Computed values

1. (0001)-oriented wurtzite Al0.67Sc0.33N between short-circuited nitrogen-terminated TiN(111) electrodes, 8 cation planes thick, ordered alloy with zigzag chains of the rarer cation, rock-salt TiN strained to fit the film, abrupt single-domain model, at the interface that the polarization points away from: r2SCAN+rVV10 (remark: not checked against measurements; the electrode is strained by up to 5.6%) areal density of contacts from the film's N to the electrode's N 7.2 per nm², shortest length of contacts from the film's N to the electrode's N 1.44 Å, mean length of contacts from the film's N to the electrode's N 1.44 Å, areal density of contacts from the film's Sc to the electrode's N 3.6 per nm², shortest length of contacts from the film's Sc to the electrode's N 2.15 Å, mean length of contacts from the film's Sc to the electrode's N 2.15 Å